Simulation summary

[DFT (r2SCAN)] 2H-tungsten diselenide, O-H pair (O_Se–H_i), 2H polytype, at the measured lattice, charge +1, C3v symmetry, local vibrational mode: the 3rd highest of 4: H→D isotope shift of the defect's harmonic vibrational frequency = -12.9 cm⁻¹, harmonic isotopic frequency ratio ω_H/ω_D (D substituted for the H atom of the defect) = 1.028, harmonic wavenumber shift Δν on substituting ¹⁸O for ¹⁶O at the defect's oxygen site = -24.2 cm⁻¹
[DFT (r2SCAN)] MoSi2 (C11b) (211) twin boundary with Mn on Si sites, Si substitutional site, 3.4 Å off the boundary plane, 1 solute/0.85 nm² (remark: not checked against measurements): impurity segregation energy with respect to a substitutional lattice site in bulk MoSi2 (negative if bound) = 0.03 eV
[rev-vdW-DF2] cleavage of hydrogen from surface-bound CH3CH2CH3, with CH3CH2CH2 and H both staying adsorbed, on NiAl(100) terminated by aluminum (remark: not checked against measurements): ΔE_rxn (species adsorbed separately) = -0.60 eV
[RPBE on r2SCAN+rVV10 geometries] single Ti atom on S-deficient freestanding monolayer 1T-PtS2, with a closest pair of S atoms removed from the top and bottom surfaces (remark: not checked against measurements; may not be converged; the empty opening is metastable; a lower state that displaces an atom of the sheet isn't counted): through-sheet diffusion barrier from the deepest site = 0.51 eV